DFT results

CsRb4I4Cl (Immm) by PET-OMAD-S (machine-learned potential) => transverse speed of sound in a polycrystal 1.153 km/s, elastic Debye temperature 106.5 K